First-principles data

| formula | space group | case | functional | remark | result |
|---|---|---|---|---|---|
| TaMo4S6Se4 | Cm | I substituting for Se (site 2 of 4), 1 in 8 | r2SCAN+D3(BJ) | - | substitution energy 0.6 eV |
| AuBiTe | P213 | (001) surface, 6.9 Å film | HSE | - | ionization energy 4.9 eV |
| ordered Ge2.5Si1.5C | Imm2 | - | mBEEF | - | density of states within about 0.2 eV of the Fermi level 0.072 states/eV per atom |
| Y6Ge2BiTe3 | C2/m | neutral Bi-on-Ge antisite, 36-atom cell | optB88-vdW | - | density of states within about 0.4 eV of the Fermi level 0.277 states/eV per atom |
| Co2 O4 Rb5 | P-1 | Fe at the Co position (3-fold site), 1/8 substitution | GGA-PBEsol | - | net spin moment of the cell 21 μB; largest spin moment on one atom 2.909 μB |
| Ca2 Mn1 O6 Sb1 | P21/m | Zn at the Mn position, 1/4 substitution | HISS | not the ground state; doubtful: the cell isn't fully relaxed | calculated widest gap near the Fermi level 1.260 eV; calculated gap between filled and empty levels 0.000 eV; net spin moment of the cell 11 μB; largest spin moment on one atom 3.621 μB |
| SrMg2SnSi | I4mm | - | BLYP | doubtful: it includes the strain energy of another functional's geometry | energy of formation -0.4 eV/atom |
| Tl4SSe | C2/m | - | PET-OMat-S (machine-learned potential) | - | shear modulus (Hill average) 5.06 GPa; Young's modulus (Hill average) 13.00 GPa; Poisson's ratio (Hill average) 0.285; longitudinal speed of sound in a polycrystal 1.508 km/s; transverse speed of sound in a polycrystal 0.827 km/s; elastic Debye temperature 84.11 K |
| Ca5 O6 V1 | C2/m | neutral Ca-site vacancy (site 2 of 3), supercell of 36 atoms | HSE | not the ground state | calculated gap between filled and empty levels 2.482 eV; net spin moment of the cell 7 μB; largest spin moment on one atom 2.461 μB |
| Ag1 Cd2 Ga1 S4 | Pmn21 | Pb at the Ga position, 1/4 substitution | MVS | - | net spin moment of the cell 1.006 μB; largest spin moment on one atom 0.181 μB |
| (0001)-oriented Ag3 Al1 Zn3 surface | P63/m | 11.1 Å thick layer | BEEF-vdW | - | work function 4.7 eV |
| (010)-oriented Mg1 O4 Sn1 Zn2 surface | Cm | 6.7 Å thick layer | LDA | - | ionization energy 5.0 eV |
| Ca1 Cl3 In1 | Cmcm | neutral interstitial H, supercell of 30 atoms | Hartree-Fock | - | net spin moment of the cell 1 μB; largest spin moment on one atom 0.379 μB |
| MgZr3N | Pmmm | neutral N vacancy, 30-atom cell, from the pure elements | PET-MAD-S 1.6 (machine-learned potential) | - | defect formation energy 4.6 eV |
| Au1 Cu1 Pd3 | C2/c | - | BLYP | doubtful: it includes the strain energy of another functional's geometry | energy of formation 0.0 eV/atom |
| I2 La2 Sn1 | R-3m | Sr at the La position, 1/14 substitution | r2SCAN+D3(BJ) | - | substitution energy 0.6 eV |